[PBEsol] wurtzite cadmium monosulfide [P6_3mc, hexagonal], -2.4% uniaxial deformation along [11-20]: mean strain normal to the load axis = 0.853 %
[PBE+D3(BJ)] ordered InTe0.25Se0.375S0.375 [P3m1, trigonal], +1.6% uniaxial deformation along [1-100]: mean strain normal to the load axis = -0.428 %
[PBE] Mn3Co3Pt2 [P-4m2], +0.5% uniaxial strain along [001]: mean strain normal to the load axis = -0.166 %
[PBEsol] AlSc2Ga3N6 [P3m1], +2% uniaxial strain along [0001]: mean strain normal to the load axis = -0.302 %